Simulation summary

H-passivated Si(100)-2×1 (one H on every dimer atom) after an uptake of 3.4 HCl/nm², recoil ejection of Cl from the surface, outermost Cl coordinated to 1 Si of the surface, kicked straight out along the normal, lateral cell area 1.18 nm², 0 K by HSE06 on r2SCAN geometries (remark: the same calculation in r2SCAN missed its lab check on differences between elements' cohesive energies) -> vertical dissociation energy for removing a neutral chlorine atom at fixed geometry 4.46 eV
glassy W64B20N16, nspin = 1 by DFT (r2SCAN) (remark: not checked against measurements; a learned potential made the glass) -> mass-to-volume ratio 16.06 g cm⁻³, density of states at the Fermi level 0.43 states/(eV atom)
Al3Ni (space group Pnma, orthorhombic), Ni vacancy (V_Ni) by RPBE (remark: the same calculation in r2SCAN missed its lab check on diffusion in compounds) -> Em along b 2.06 eV, activation energy for diffusion along b (formation + migration), stoichiometric crystal at 300 °C 3.04 eV
Ru (space group P63/mmc, hexagonal), cleavage through a sheet of Be on Ru sites in the (0001) plane, 3.95 Be atoms/nm² (1 per 4 primitive surface cells), charge-neutral supercell, cleaved between atomic layers 2.13 Å apart, Be on the relaxed cleavage surface by DFT (r2SCAN) -> electron work function (of the face with Be) 4.77 eV
baddeleyite-type HfO2, defect pair of the H interstitial and a S substitutional on O (H_i–S_O), defect charge -1, O site with CN = 3, host d(O–Hf) = 2.04–2.14 Å by DFT (r2SCAN) -> Bader charge of one O atom 3.8 Å from the defect center -1.35 e, Bader charge of one O atom 5.3 Å from the defect center -1.29 e
bare monoclinic-phase ZrO2 (-111) substrate, Hf atom (bonded to 3 N and 5 C, and to 2 O of the surface) of intact adsorbed HfCp(NMe2)3, surface coverage 0.75 nm⁻² by r2SCAN+rVV10 -> smallest bonded Hf–N distance 2.12 Å, max. Hf-N bond distance 2.37 Å, smallest bonded Hf–C distance 2.57 Å, max. Hf-C bond distance 2.62 Å, minimum Hf–O bond distance to the substrate 2.17 Å, maximum Hf–O bond distance to the substrate 2.40 Å
surface reaction C2H5_ads → CH3CH_ads + H_ads on RhAl(110), Al/Rh termination by harmonic transition-state theory on RPBE//rev-vdW-DF2 -> 200 °C forward rate constant, log10(k/s⁻¹) 6.4, 300 °C forward rate constant, log10(k/s⁻¹) 7.4, 400 °C forward rate constant, log10(k/s⁻¹) 8.2, log10 kb (s⁻¹ per site, unit coverages) at 300 °C 9.2
WCl4(C2H4)⁺ formation from gas-phase WCl5(C2H4) (e⁻ + WCl5(C2H4) → WCl4(C2H4)⁺ + Cl + 2e⁻) by PBE0-D3(BJ)//ωB97X-D3(BJ) (remark: not checked against measurements) -> thermochemical threshold at 0 K 10.50 eV